Simulation summary

With r²SCAN, we obtain for the (110) surface of Ta5W4 [I4/mmm] (13.7 Å film) a surface formation energy of 2.92 J/m².

With PET-OMAD-S (machine-learned potential), we obtain for the α-YSF(100) surface [P4/nmm] (thickness t = 9.3 Å) a surface formation energy of 0.87 J/m².